Computed values

pristine Ir(111), surface Ir atom (bonded to 9 Ir, and to F of the adsorbate; level with the adsorbate-free surface's top heavy atom) beside reacted SF4 (split into F3S (on Ir) and F (on Ir)), coverage 0.98 per nm² by RPBE ΔSCF on r²SCAN+rVV10 geometries (remark: its lab check passed, but had no case like this; other products may be lower) => core-level Ir 4f7/2 binding energy (from the Fermi level, calibrated to one measured line) 60.95 eV, core-level Ir 4f7/2 binding-energy shift (relative to the substrate's own line) 0.15 eV